DFT results

compound, space group, theory, result
Sr3Sc2Ge3O12, Ia-3d, HSE06, calculated minimum direct band gap 5.24 eV; calculated electronic band gap Eg with SOC included 5.24 eV
PuRb₃F₇, Cm, r²SCAN, calculated minimum direct band gap 1.98 eV; calculated electronic band gap Eg with SOC included 1.82 eV
SrBaAsBr, R3m, r2SCAN+rVV10, calculated minimum direct band gap 1.56 eV
Mg₂Fr₃H₇, I4/mmm, HSE06, calculated minimum direct band gap 4.19 eV; calculated electronic band gap Eg with SOC included 3.59 eV; calculated minimum vertical band gap in the presence of SOC 4.17 eV
Re₂MnO₈, C2/m, HSE06, calculated minimum direct band gap 3.71 eV; calculated electronic band gap Eg with SOC included 3.70 eV
Na2PuBr2Cl4, C2/m, r2SCAN+rVV10, calculated minimum direct band gap 0.91 eV; calculated electronic band gap Eg with SOC included 0.84 eV
C₁₂H₁₂NO₂P, P2₁, HSE06, calculated minimum direct band gap 4.94 eV; calculated electronic band gap Eg with SOC included 4.92 eV
US₂Br₂, C2/m, HSE06, calculated minimum direct band gap 2.74 eV
BiNa₂Cs, P3̄m1, HSE06, calculated minimum direct band gap 0.57 eV; calculated electronic band gap Eg with SOC included 0.00 eV
ZrMg₂O₄, C2/m, GW (G₀W₀@r2SCAN), calculated minimum direct band gap 6.59 eV; Z_VBM 0.78; quasiparticle renormalization factor Z at the CBM 0.83; calculated electronic band gap Eg with SOC included 6.59 eV; calculated minimum vertical band gap in the presence of SOC 6.59 eV
KAu2AsS4, I222, HSE06, calculated minimum direct band gap 1.68 eV; calculated electronic band gap Eg with SOC included 1.65 eV; calculated minimum vertical band gap in the presence of SOC 1.65 eV
C₄H₄IN₃, Cmce, HSE06, calculated minimum direct band gap 3.56 eV; calculated electronic band gap Eg with SOC included 3.50 eV; calculated minimum vertical band gap in the presence of SOC 3.50 eV